First-principles data

formula  case  theory  remark  ΔBE(Ru 3d5/2) vs. the substrate peak [eV]  Ru 3d5/2 CLS in the initial-state approximation, relative to the substrate peak [eV]  Ru 3d5/2 final-state shift vs. the substrate line [eV]
clean (110)-oriented RuAl surface  surface Ru atom (bonded to 6 Al and 4 Ru, and to P of the adsorbate; level with the adsorbate-free surface's top heavy atom; one of 2 alike) beside reacted PCl3 (split into P (on Al and Ru) and 3 × Cl (on Al and Ru)), surface concentration Γ = 1.00 nm⁻²  r²SCAN ΔSCF on r²SCAN+rVV10 geometries  its lab check passed, but had no case like this; other products may be lower  0.36  0.31  0.05